First-principles data

| Compound | Space group | Functional | Result |
|---|---|---|---|
| K2LiIrCl6 | P-3m1, no. 164 | r²SCAN with spin–orbit coupling | magnitude of the valence-band spin splitting 0.00 meV; valence-band spin-splitting strength αv 0.00 eV Å; magnitude of the conduction-band spin splitting 0.00 meV; CB spin-splitting coefficient α 0.00 eV Å |
| Ag2Cr2TiS6 | P-31m | DFT (r2SCAN) | volume 18.4 Å³ per atom |
| Ti6TaRh5 | Immm, no. 71 | DFT (r2SCAN) | worst-axis ρ0λ 21.7 ×10⁻¹⁶ Ω m² |
| Ca2MgTeO6 | P21/c | DFT (r2SCAN) | average QTAIM charge of Ca 1.61 e; average QTAIM charge of Mg 1.77 e; average QTAIM charge of Te 3.45 e; average QTAIM charge of O -1.41 e |